[DFT (r2SCAN)] orthorhombic Fe3Pd8 in Cmmm, #65, (130) facet: surface energy = 1.93 J/m²
[r2SCAN+rVV10] spinel ZnAl2S4, (310) facet: surface energy = 0.88 J/m²
[DFT (r2SCAN)] tetragonal Nb4W5 in I4/mmm, #139, (219) facet: surface energy = 3.29 J/m²
[DFT (r2SCAN)] orthorhombic U3Fe4Ge4 in Immm, #71, (011) facet: surface energy = 1.31 J/m²